Within BEEF-vdW, the (001) surface of Nb2Co7 (C2/m) (17.5 Å film) (remark: doubtful: it includes the strain energy of another functional's geometry) is found to have a surface energy of 2.4 J/m².

A (111)-oriented surface of CoPt₃ (#221) (thickness t = 11.1 Å) was studied in optB86b-vdW (remark: doubtful: it includes the strain energy of another functional's geometry), where its surface energy equals 2.0 J/m².